First-principles data

compound & case & theory & remark & result \\
\hline
Ru(0001) (clean surface) & reaction Ru(EtCp)(dmpd) → C14H19Ru* + H* (by C-H scission; Ru(EtCp)(dmpd) = (2,4-dimethylpentadienyl)(ethylcyclopentadienyl)ruthenium) at a full inhibitor layer of butanethiol (bound by BuSH → C4H9S* + ½ H2; 5.7 per nm²), less one molecule per cell,, 1.57 nm² surface unit cell, gas-phase pressure of 10 Pa & transition-state theory on r2SCAN+rVV10 & not checked against measurements; a higher saddle may lie on the way; assumes that the H is carried off; with estimated vibrations & base-10 logarithm of the per-site net rate in s⁻¹ at 150 °C, assuming no competing reactions -20.7; base-10 logarithm of the per-site net rate in s⁻¹ at 250 °C, assuming no competing reactions -17.0; base-10 logarithm of the per-site net rate in s⁻¹ at 350 °C, assuming no competing reactions -14.4 \\
amorphous HfO2 with 6.7 OH per nm² & reaction Hf(NMe2)4 → HfC8H24N4(H)* (in which the surface's O-H bond parts, with what it took from the surface in brackets; Hf(NMe2)4 = tetrakis(dimethylamido)hafnium) at a full inhibitor layer of acetylacetone (enol) (bound by Hacac + OH* → C5H7O2* + H2O; 3.3 per nm²), 1.19 nm² cell, gas at 10 Pa & transition-state theory on r2SCAN+rVV10 & not checked against measurements; one patch of a glass that a learned potential made; the product can fall back, so it assumes a further step that takes 1 s; with estimated vibrations & base-10 logarithm of the per-site net rate in s⁻¹ at 150 °C, assuming no competing reactions -16.7; base-10 logarithm of the per-site net rate in s⁻¹ at 250 °C, assuming no competing reactions -17.5; base-10 logarithm of the per-site net rate in s⁻¹ at 350 °C, assuming no competing reactions -18.0 \\
amorphous Si3N4 with 4.3 NH2 and 4.3 NH per nm² & reaction N-H* + GeH4 → N-GeH3* + H2, 1.16 nm² cell, gas at 10 Pa & transition-state theory on rev-vdW-DF2//r2SCAN+rVV10 & this method missed its lab check on sticking probabilities; its edge-sharing tetrahedra may be unusually reactive; one patch of a glass that a learned potential made; the slab has a lower form & base-10 logarithm of the per-site net rate in s⁻¹ at 150 °C, assuming no competing reactions -17.6; base-10 logarithm of the per-site net rate in s⁻¹ at 250 °C, assuming no competing reactions -14.1; base-10 logarithm of the per-site net rate in s⁻¹ at 350 °C, assuming no competing reactions -11.7; base-10 logarithm of the per-site net rate in s⁻¹ at 450 °C, assuming no competing reactions -9.9 \\
a-SiO2 slab with 4.1 surface OH per nm² & reaction O-H* + Ru(EtCp)2 → O-Ru(EtCp)* + EtCpH (Ru(EtCp)2 = bis(ethylcyclopentadienyl)ruthenium) at a full inhibitor layer of trimethoxy(propyl)silane (bound by Si(nPr)(OMe)3 + H* → SiC5H13O2* + CH4O; 2.8 per nm²), less one molecule per cell,, 1.45 nm² surface unit cell, gas-phase pressure of 10 Pa & transition-state theory on optB88-vdW//r2SCAN+rVV10 & not checked against measurements; one patch of a glass that a learned potential made; the slab has a lower form; with estimated vibrations & base-10 logarithm of the per-site net rate in s⁻¹ at 150 °C, assuming no competing reactions -19.4; base-10 logarithm of the per-site net rate in s⁻¹ at 250 °C, assuming no competing reactions -15.5; base-10 logarithm of the per-site net rate in s⁻¹ at 350 °C, assuming no competing reactions -13.0 \\